* Ge2Bi2Se5 [Cm]: DFT (PBEsol) (remark: doubtful: the gap is so narrow that the bands may be inverted) conduction-band effective mass 0.13 m0
* β-CuCNS [R3m], +1.6% uniaxial strain along [11-20]: r2SCAN meta-GGA (remark: doubtful) conduction-band effective mass 1.67 m0
* BeAg2SiTe3S [P1]: r2SCAN meta-GGA (remark: doubtful) conduction-band effective mass 0.34 m0
* Cs2AgBiCl6 double perovskite [Fm-3m]: r2SCAN meta-GGA conduction-band effective mass 0.38 m0
* Li2InAsI6 [R-3]: DFT (PBEsol) conduction-band effective mass 0.42 m0
* Cd5OTe4 [I-4m2], pressure: 2 GPa: r2SCAN meta-GGA conduction-band effective mass 0.09 m0
* CsTaN2O8 [C2/m]: DFT (PBEsol) (remark: doubtful) conduction-band effective mass 1.09 m0
* Mg3HgS3Se [Amm2]: PBEsol+U conduction-band effective mass 0.17 m0